Calculations on FNO (space group R-3m, rhombohedral) with r²SCAN+D4 yield a ΔE_f of -0.3 eV atom⁻¹.
With r²SCAN, we obtain for the (20-1) surface of ReP2 (space group C2/m) a work function φ of 5.2 eV.